Calculations on a (010)-oriented surface of BePtSi (space group Pnma) with r²SCAN yield a surface energy γ of 1.46 J/m2.

Calculations on a (101)-oriented surface of Re3Nd2Si5 (space group P4/mnc) with RPBE yield a carbon adsorption energy calculated with the RPBE functional of 2.25 eV, an oxygen adsorption energy calculated with the RPBE functional of -1.77 eV and a DFT-RPBE ΔΔE_ads(C − O) of 4.02 eV.

With r²SCAN, we obtain for Ni2SbTe2 (space group P63/mmc) a crystallographic density Dx of 7.56 g/cc, an E_compound − E_competing phases of -35 meV atom⁻¹, an E_coh of 3.54 eV/atom and a N(EF) of 0.43 per eV per atom.

With r²SCAN, we obtain for AlZr3N (space group Cmcm) an atomic volume of 17.5 Å³/atom.